Computed values

ωB97M-V/SMD//B3LYP-D4 gives the wet chemical oxidation of the Ge-Si bond in SiGe (cluster model GeH(SiH₃)(OH)-SiH₃) by aqueous H₂SO₅ (one-step oxidation by 1 molar preassociated etchant with 3 added explicit waters) (remark: this method missed its lab check; ωB97M-V's barriers for Ge and SiGe are far above those from measured etch rates) a Gibbs free energy barrier at 25 °C (largest rise from the reactants or any preceding minimum) of 80.7 kJ mol⁻¹ and a log10(k_Eyring/s⁻¹) per bond at 25 °C with 1 mol/L pre-associated etchant of -1.3.

r2SCAN meta-GGA gives a nearest-neighbor Mg_Sc–N_O pair in bixbyite Sc₂O₃ (energetically preferred configuration in each charge state) (remark: the supercell may bias an open shell's anisotropy; not checked against measurements) a (dE_f/dε_∥)_min over orientations, (001) biaxial strain, tension positive, q = +3, EF = E_VBM of -121 meV/%, a biaxial strain coefficient of the defect formation energy ((001) plane, tensile positive), highest value over all orientations, charge state +3, Fermi energy at the valence-band edge of -83 meV/%, a strain derivative of the defect formation energy for uniaxial stress along [110] (tensile strain positive), charge state +3, EF at the VBM, minimum over defect orientations of -80 meV/% and a max ∂E_form/∂ε for [110] uniaxial stress, tension positive, maximum taken over orientations, charge state q = +3, εF = VBM of -14 meV/%.

optB88-vdW//rev-vdW-DF2 predicts that the reaction Hf(N(CH3)2)3(NH2)(Cp)* → Hf(N(CH3)2)3Cp(NH)* + H* on Hf/N-terminated HfN(100) (remark: the same calculation in rev-vdW-DF2 missed its lab check; only an estimate, as no saddle converged) has an activation barrier relative to the adsorbed reactant of 1.12 eV.

r2SCAN on HSE06 geometries predicts that a nearest-neighbor Mg_Ga–V_P pair in zincblende GaP (charge -3, spin 1/2, about Cs symmetry, nucleus: Ga with 3 P at 2.42 to 2.51 Å and 1 Mg at 2.95 Å, with the most spin, mean of 2 alike) has a spin density integrated over the atom's Voronoi cell of 0.202 electrons.